Simulation summary

Task: estimate the DFT (r2SCAN) result for the (11-20) surface of BaCa6 (space group R-3) (8.2 Å film) (remark: doubtful: it includes the strain energy of another functional's geometry).
Answer: γ$_{surf}$ 0.56 J/m²

Q: What does WC give for a (110) slab of Mo$_{6}$WNb$_{2}$ (space group C2/m) (8.4 Å slab) (remark: doubtful: it includes the strain energy of another functional's geometry)?
A: The γ$_{surf}$ is 3.50 J/m².

Q: What does DFT (r2SCAN) give for a (11-20) slab of CrRbSe$_{2}$ (space group R3m) (5.7 Å slab) (remark: doubtful: the cell's symmetry or starting geometry may have kept it from a lower structure)?
A: The γ$_{surf}$ is 0.58 J/m².

Q: What does DFT (PBEsol) give for a (001) slab of Zn$_{3}$CuPt (space group C2/c) (8.7 Å slab)?
A: The γ$_{surf}$ is 1.23 J/m².